DFT results

## orthorhombic Ti2MoCo2Si3 (titanium molybdenum cobalt silicide) (Cmcm)
SevenNet-l3i5 (machine-learned potential) results
ΔE_f: -0.77 eV per atom

## L10 AuAg (P4/mmm)
DFT-PBE results
ΔE_f: -0.06 eV per atom
lab value: Ag0.5Au0.5 (alloy, Fm-3m): formation enthalpy = -0.95 kcal/mol (solid solution)

## rhombohedral NaBiSSe (R3m)
AM05 results
ΔE_f: -0.78 eV per atom

## monoclinic YTaBr8 (yttrium tantalum bromide) (P2)
PET-OMat-S+D3(BJ) (machine-learned potential) results
ΔE_f: -1.55 eV per atom

## NiPdSi2 (Pmn21)
PET-OMat-S (machine-learned potential) results
ΔE_f: -0.45 eV per atom

## monoclinic WMoAs2I2 (Pm), sheet, 1 layer
DFT (LDA) results
remark: doubtful: it includes the strain energy of another functional's geometry
ΔE_f: -0.03 eV per atom

## In6Sb2AsP3 (P31m)
SevenNet-0 (machine-learned potential) results
ΔE_f: -0.15 eV per atom

## trigonal K2BiAsSnS6 (P3)
DFT (LDA) results
ΔE_f: -0.72 eV per atom

## Al3P2As (P3m1)
DFT (LDA) results
remark: doubtful: it includes the strain energy of another functional's geometry
ΔE_f: -0.58 eV per atom

## 2H beta-gallium monoselenide, sheet, 1 layer
SevenNet-l3i5+D3(BJ) (machine-learned potential) results
ΔE_f: -0.50 eV per atom

## tetragonal Hf2TiCN2 (I4/mmm)
PET-OMat-S (machine-learned potential) results
ΔE_f: -1.55 eV per atom

## monoclinic Ga4SeS3 (Cm)
SevenNet-0+D3(BJ) (machine-learned potential) results
ΔE_f: -0.68 eV per atom

## Sc2In (P63/mmc)
DFT-PBEsol results
ΔE_f: -0.43 eV per atom

## monoclinic NbWS4 (niobium tungsten sulfide) (Cm)
DFT-PBE results
remark: doubtful: it includes the strain energy of another functional's geometry
ΔE_f: -0.92 eV per atom

## Sc2Si3N4O3 (P-421m)
MACE-MPA-0 (machine-learned potential) results
ΔE_f: -2.04 eV per atom

## monoclinic In2Ga2AsN3 (Pm)
DFT-r2SCAN results
remark: doubtful: it includes the strain energy of another functional's geometry
ΔE_f: -0.11 eV per atom